Simulation summary

1. V2CAs (space group P63/mmc), neutral C vacancy: r2SCAN meta-GGA change of the net moment by a vacancy 0.00 μB